Q: What does r2SCAN give for AgZnSbO4 (space group I-4)?
A: The density ρ is 5.259 g/cm³, the average distance from each atom to its closest neighbor is 1.964 angstrom, the a-axis lattice constant is 5.245 angstrom, the unit-cell edge length c is 8.242 angstrom and the mean distance between the antimony site and the 4 closest atoms is 1.885 angstrom.

Q: What does CHGNet 0.3.0 (machine-learned potential) give for Hf3ZrTi2Au3Cu3 (space group Cmm2) (+2.4% uniaxial deformation along [001], cell otherwise fixed) (remark: without LO-TO splitting)?
A: The top zone-centre optical mode is 170 cm-1.